Calculated properties

## Ni2RhS4 [Imma]
r²SCAN+rVV10 results
plasma frequency ωp along a: 2.32 eV
plasma frequency ωp along b: 3.12 eV
c-axis plasma frequency: 2.41 eV
largest principal plasma frequency: 3.12 eV

## ordered Hf0.5Zr0.5S [R-3m, #166]
r²SCAN+rVV10 results
plasma frequency ωp along a: 8.52 eV
plasma frequency ωp along b: 8.52 eV
c-axis plasma frequency: 8.42 eV
largest principal plasma frequency: 8.52 eV

## K3Hg4F12 [Pm]
r²SCAN+rVV10 results
plasma frequency ωp along a: 1.66 eV
plasma frequency ωp along b: 2.00 eV
c-axis plasma frequency: 1.62 eV
largest principal plasma frequency: 2.00 eV

## Tl2Nb3Se6 [R32, #155]
DFT (r2SCAN) results
plasma frequency ωp along a: 2.27 eV
plasma frequency ωp along b: 2.27 eV
c-axis plasma frequency: 0.34 eV

## TlSn2Se3 [Immm, #71]
r²SCAN+rVV10 results
plasma frequency ωp along a: 3.68 eV
plasma frequency ωp along b: 5.08 eV
c-axis plasma frequency: 3.67 eV
largest principal plasma frequency: 5.08 eV

## moncheite (PtTe2)
r²SCAN+rVV10 results
plasma frequency ωp along a: 4.14 eV
plasma frequency ωp along b: 4.14 eV
c-axis plasma frequency: 3.94 eV
largest principal plasma frequency: 4.14 eV

## Mg4Hg3Ga [P4/mmm]
r²SCAN+rVV10 results
plasma frequency ωp along a: 9.29 eV
plasma frequency ωp along b: 9.29 eV
c-axis plasma frequency: 8.94 eV
largest principal plasma frequency: 9.29 eV

## TaCo5 [Cmmm]
r²SCAN+rVV10 results
plasma frequency ωp along a: 4.14 eV
plasma frequency ωp along b: 2.84 eV
c-axis plasma frequency: 4.67 eV
largest principal plasma frequency: 4.67 eV

## HfTa2Te6 [C2/m, #12]
r²SCAN+rVV10 results
plasma frequency ωp along a: 1.78 eV
plasma frequency ωp along b: 3.55 eV
c-axis plasma frequency: 2.40 eV
largest principal plasma frequency: 3.55 eV

## maslovite (BiPtTe)
r²SCAN+rVV10 results
plasma frequency ωp along a: 3.91 eV
plasma frequency ωp along b: 3.91 eV
c-axis plasma frequency: 3.91 eV
largest principal plasma frequency: 3.91 eV

## MgPdAl [Pnma, #62]
r²SCAN+rVV10 results
plasma frequency ωp along a: 4.70 eV
plasma frequency ωp along b: 6.55 eV
c-axis plasma frequency: 5.36 eV
largest principal plasma frequency: 6.55 eV

## RbHfSe2 [P-3m1]
r²SCAN+rVV10 results
plasma frequency ωp along a: 4.13 eV
plasma frequency ωp along b: 4.13 eV
c-axis plasma frequency: 1.64 eV
largest principal plasma frequency: 4.13 eV